Computed values

Formula & Space group & Case & Theory & Remark & Substitution energy [eV] \\
\hline
Ba$_2$In$_3$Ga$_4$Sn & C222 & substitutional Zn on the Ga site (ZnGa) (site 2 of 3), on 1 of 12 sublattice sites & r²SCAN & - & 0.1 \\
wolframite-type ScNbO$_4$ & P2/c & substitutional Pb on the Sc site (PbSc), on 1 of 4 sublattice sites & LDA & doubtful: it includes the strain energy of another functional's geometry & 7.4 \\
VRh$_3$Ga$_2$ & P4/mmm & substitutional Zn on the Ga site ($\mathrm{Zn_{Ga}}$), on 1 of 8 sublattice sites & MACE-MPA-0 (machine-learned potential) & - & 0.3 \\
Sc$_2$CrIr$_5$B$_2$ & P4/mbm & substitutional Mo on the Cr site (MoCr), on 1 of 4 sublattice sites & GGA-PBEsol & - & 0.2 \\
CaTiSb$_2$ & R-3m & substitutional Ga on the Ti site (GaTi), on 1 of 7 sublattice sites & PET-OMAD-S (machine-learned potential) & - & 1.5 \\
SrPt3P & C2/m & K substituting for Sr, 1 in 6 & r2SCAN+rVV10+SOC & doubtful: it includes the strain energy of another functional's geometry & 2.4 \\
RhPd$_3$Te$_6$ & R3 & substitutional In on the Pd site (InPd) (site 2 of 3), on 1 of 12 sublattice sites & GGA-PBEsol & doubtful & 0.8 \\
BaCa$_2$Mg$_2$Sn$_2$ & R-3m & substitutional Pb on the Mg site (PbMg), on 1 of 8 sublattice sites & optB88-vdW & doubtful: it includes the strain energy of another functional's geometry & 0.4 \\
LuTaO$_4$ & P2/c & substitutional Se on the O site (SeO) (4-fold site), on 1 of 16 sublattice sites & r²SCAN & - & 5.6 \\
Y$_4$ZrSi$_3$ & P-31m & substitutional vanadium on the Zr site, on 1 of 4 sublattice sites & rVV10 & doubtful: it includes the strain energy of another functional's geometry & 1.0 \\
RbAgZnSe$_2$ & C2/m & substitutional Pb on the Ag site (PbAg), on 1 of 6 sublattice sites & r2SCAN+rVV10 & - & 0.9 \\
ScCo$_4$Sb$_2$ & P4$_2$/mnm & substitutional Nb on the Sc site (NbSc), on 1 of 4 sublattice sites & GGA-PBEsol & - & 1.8 \\
TiNiCuZn & F-43m & substitutional Cd on the Cu site (CdCu), on 1 of 8 sublattice sites & SevenNet-l3i5 (machine-learned potential) & - & 1.0 \\
hexagonal Mn3Ge & P63/mmc & Cu substituting for Ge, 1 in 6 & PET-OMat-S (machine-learned potential) & - & 1.0 \\
Sb$_2$Se$_2$Te & R-3m & substitutional S on the Te site (STe), on 1 of 7 sublattice sites & rVV10 & - & -0.3 \\
CdI2-type PdTe$_2$ & - & substitutional Re on the Pd site (RePd), on 1 of 9 sublattice sites & r²SCAN & - & 1.8 \\
Zr3S3Se2Te & P3m1 & Sb substituting for Zr (next to 6 S), 1 in 12 & rVV10 & - & 4.2 \\
MgSc$_2$Ni & P4/mmm & substitutional Ag on the Mg site (AgMg), on 1 of 8 sublattice sites & r²SCAN & - & -0.2 \\
ScCo$_4$Al$_8$ & Immm & substitutional Cd on the Al site (CdAl) (next to 5 Al, 4 Co and 1 Sc), on 1 of 16 sublattice sites & SOGGA & doubtful: it includes the strain energy of another functional's geometry & 1.2 \\
HfTiP & P31m & substitutional Zr on the Hf site (ZrHf), on 1 of 9 sublattice sites & WC & doubtful: it includes the strain energy of another functional's geometry & -0.3 \\
TiRh$_3$ & Pm-3m & substitutional Cu on the Rh site (CuRh), on 1 of 24 sublattice sites & LDA & doubtful: it includes the strain energy of another functional's geometry & 0.5 \\
Ba$_4$PdP$_2$ & I-42d & substitutional Ir on the Pd site (IrPd), on 1 of 4 sublattice sites & r2SCAN+rVV10 & doubtful & 1.9 \\
CdZn4S4Se & I-4m2 & P substituting for Se, 1 in 5 & optPBE-vdW & doubtful: it includes the strain energy of another functional's geometry & 2.0 \\
HfRhCuAl & F-43m & Nb substituting for Hf, 1 in 8 & GGA-PBEsol & - & 0.9 \\